PBEsol gives an ordered Sn0.25Si0.25Ge0.5(100) slab (Pmn2_1, No. 31) (hydrogen-terminated film, 4.1 Å thick) a distance between the film's outermost nuclei other than H of 2.159 Å and a shortest distance between two atoms other than H of 2.380 Å. PBE gives La9Pd5Pt (P1, No. 1) a density of states within about 0.4 eV of the Fermi level of 1.014 states/eV per atom. LDA gives a neutral missing Hf atom in Hf2WTiO8 (Cmmm, No. 65) (supercell of 24 atoms) a mean outward shift of the defect site's first shell of neighbours of 0.152 Å and a largest shift of a host atom of 0.249 Å. PBEsol predicts that alpha-GaPO4 has a lattice constant a of 4.924 Å, a lattice constant c of 11.11 Å, a density of 3.518 g/cm³, a mean distance to the nearest neighbour of 1.588 Å and a mean distance from P to its 4 nearest neighbours of 1.542 Å. Measurements on it find a = 4.903, c = 11.051 Å (291 K, powder X-ray diffraction) and a density of 3.567 g/cm³ (trigonal). PBE+D3(BJ) gives an As dopant on a Se site in ordered GaSe0.5S0.5 (P-6m2, No. 187) (site fraction 1/8) a lattice constant a of 3.723 Å, a lattice constant c of 15.22 Å, a mean distance from the doped site to its 3 nearest neighbours of 2.404 Å and a change in volume per atom of -1.180 %. PET-OMat-S (machine-learned potential) predicts that NbWMo2 (Cmmm, No. 65) has a formation energy of -0.05 eV/atom. PBEsol gives a Ni dopant on an Al site in ordered In0.5Al0.5Sb (P-4m2, No. 115) (doped at 1 in 8, biaxially strained by -2.25% in the (001) plane) a substitution energy of 0.88 eV. PBE gives a neutral missing Ni atom (site 1 of 3) in Fe3CoNi8 (Cmmm, No. 65) (supercell of 24 atoms) a density of states within about 0.4 eV of the Fermi level of 0.835 states/eV per atom, a spin polarisation near the Fermi level of -55.09 %, a net spin moment of the cell of 30.04 μB and a largest spin moment on one atom of 2.909 μB.